Computed values

r2SCAN+rVV10 predicts that MoCl5 adsorbed on a full inhibitor layer of 1,2,4-triazole (bound by triazole → C2H3N3*; 2.6 per nm²), less one molecule per cell, on clean Mo(110) surface (in-plane cell area 1.54 nm²) has a d_min(Cl_molecule–Mo_surface) of 2.46 Å, a shortest Mo(molecule)–Mo(surface) distance of 2.71 Å, a Δz of the precursor's Mo from the undisturbed layer's top heavy atom, positive above it of 0.0 Å and a net QTAIM (Bader) charge of the adsorbed species of -1.89 e.